Crystal, Space group, Theory, Result
NiCu7, Fm-3m, DFT-r2SCAN, mean atomic volume 11 Å³ per atom
TlAsO2, Pbcm, DFT-r2SCAN, magnetization M 0.0 μ_B/atom
(10-11) BaY3(O2)F9 surface, P-6m2, r2SCAN+rVV10, γ_surf 0.7 J/m²
CmVO4, I41/amd, Boltzmann equation in r2SCAN+U, "coherence fraction κC/κL at 300 K (r2SCAN+U, BTE) 3.67 %; mean relative phonon linewidth at 300 K (r2SCAN+U) 2.1 %"